Simulation summary

* pristine RuAl(110), surface Ru atom (bonded to 6 Al and 4 Ru, and to As of the adsorbate; 0.1 Å above the adsorbate-free surface's top heavy atom) beside intact adsorbed AsH3, θ = 1.00 nm⁻²: r²SCAN on r²SCAN+rVV10 geometries (remark: at best metastable, as a reacted form is lower) initial-state Bader charge of Ru (no core hole) -1.77 e, final-state Bader charge of Ru, including the core-hole charge -1.62 e